{"compound": "adsorbed fluorine atom on freestanding single-layer MoS₂ (2H phase) under a biaxial tensile strain of 2%", "method": "rev-vdW-DF2", "ground-state charge for electron chemical potential at midgap [e]": 0.00}